MnCoAl in P4/nmm was studied in vdW-DF, where its mean density of states in a window of roughly ±0.2 eV centred on EF equals 0.862 states/eV per atom, its degree of spin polarisation around EF equals -32.03 % and its largest single-site spin moment (m_max) equals 1.307 Bohr magnetons.
MgZn3F8 in Immm was studied in DFT-LDA (remark: doubtful), where its hole effective mass (harmonic mean over directions) equals 1.847 m_e.
tetragonal Ca3MgCuAg in No. 139 was studied in HSE, where its B0 equals 30 GPa.
triclinic Ag2ScGaSSe3 in No. 1 was studied in r²SCAN, where its maximum zone-centre phonon frequency ω_max of the modelled cell equals 349.6 cm-1 and its mixing energy relative to Ag2Ga2SSe3 and Ag2Sc2SSe3 in the C2 structure equals 7.890 meV/atom.
tetragonal W2IrPt in No. 139 was studied in PET-OMat-S (machine-learned potential), where its Voigt–Reuss–Hill shear modulus equals 161.2 GPa, its polycrystalline Young's modulus (Hill) equals 410.1 GPa, its ΔE relative to Pmm2 equals 39.98 meV/atom, its Poisson's ratio from the Hill-averaged bulk and shear moduli equals 0.272, its longitudinal sound velocity vl (polycrystalline) equals 5.020 km/s and its transverse sound velocity vt of the polycrystalline aggregate equals 2.810 km/s.
orthorhombic Au3Ag in No. 25 was studied in AM05, where its mean density of states in a window of roughly ±0.4 eV centred on EF equals 0.277 states/eV per atom.
rhombohedral AlBiSbInO6 in No. 146 (2 GPa) was studied in r²SCAN (remark: without LO-TO splitting), where its highest-frequency Γ mode without LO–TO splitting equals 723 cm-1.
Within MS-B86bl, L12 Co3Pt is found to have a mean density of states in a window of roughly ±0.2 eV centred on EF of 0.695 states/eV per atom, an average Fermi velocity of 4.230 10⁵ m/s, a degree of spin polarisation around EF of -62.09 % and a largest single-site spin moment (m_max) of 1.992 Bohr magnetons.